First-principles data

Task: estimate the PBE+D3(BJ) result for a sheet of In2GaSe4 (+1.5% biaxial strain in its plane) (remark: doubtful).
Answer: work function Φ 4.11 eV

Task: estimate the GGA-PBE result for a two-dimensional structure of ZrTi₃Te₄P₂ (both in-plane lattice constants changed by +1.5%).
Answer: work function Φ 5.03 eV